## Li2TiN2 (space group P-3m1), +1.2% uniaxial strain along [1-100]
LDA+U results
elastic strain energy: 1.384 meV atom⁻¹
uniaxial stress σ (positive in tension): 4.353 GPa

## VMnAl2 (space group F-43m)
HISS results
softest optical mode frequency at q = 0 (negative if unstable): 136.6 cm-1

## δ′-Ti2N (space group I41/amd), -2% biaxial strain in the (100) plane
DFT-r2SCAN results
calculated band gap: 0.00 eV

## MoWO4Cl4 (space group Pm)
SCAN+rVV10 results
remark: doubtful
electron effective mass: 1.10 m0

## CuF (space group I4/mmm)
DFT-r2SCAN results
net spin moment: 0.04 μB/atom

## Sn3S5Se (space group P31m)
HLE17 results
calculated band gap: 1.64 eV

## AlVO4 (space group F-43m)
DFT-PBEsol results
B_0: 100 GPa

## LiPbBi (space group P4/nmm), on the lattice of LiPbSb
DFT-PBEsol results
average nearest-neighbor distance: 2.947 Å
mean bond length between the Bi site and its 9 nearest neighbours: 3.098 Å

## Hf5GeN8 (space group R-3m)
DFT-PBEsol results
enthalpy of formation: -1.32 eV atom⁻¹

## Cs4Sn3PbSb4 (space group P3m1), -2.4% biaxial strain in the (10-10) plane
DFT-HSE06 results
softest optical mode frequency at q = 0 (negative if unstable): 32.45 cm-1

## LaMoN3 (space group P21/m)
DFT-HSE06 results
highest Γ-point phonon frequency of the simulation cell: 973.0 cm-1

## Ruddlesden-Popper Ba2ZrO4 (space group I4/mmm), +2.25% shear strain between [110] and [001]
DFT-r2SCAN results
elastic strain energy: 1.221 meV atom⁻¹
shear stress τ: 1.022 GPa

## CrPt4Pd (space group Pmmm)
DFT-HSE06 results
calculated band gap: 0.00 eV

## zincblende HgTe, +3% uniaxial strain along [111]
DFT-PBEsol results
remark: doubtful: two programs disagree under PBEsol
average κ_L at room temperature: 2.092 W/m-K
mean phonon thermal conductivity κ_ph at room temperature, excluding phonon-isotope scattering: 2.101 W/m-K
experiment: HgTe (F-43m): thermal conductivity 2 W/(m K) (298 K, undoped)

## GeO2 (space group I41/amd)
DFT-HSE06 results
softest optical mode frequency at q = 0 (negative if unstable): 203.6 cm-1

## GeSi10C (space group P3m1), -3% biaxial strain in the (0001) plane
DFT-PBEsol results
mean atomic volume: 17.8 Å³ per atom